Computed values

DFT-r2SCAN run on N1 Nb1 [P-6m2], Co solute, rich limits set by the pure elements or spontaneous vacancies, ignoring other compounds (remark: this method missed its lab check) finished: activation energy for Nb-vacancy-mediated diffusion at equilibrium under Nb-rich conditions, referenced to the most stable site = 5.57 eV, equilibrium Ea for Nb-vacancy-assisted diffusion from the ground-state site, N-rich = 2.91 eV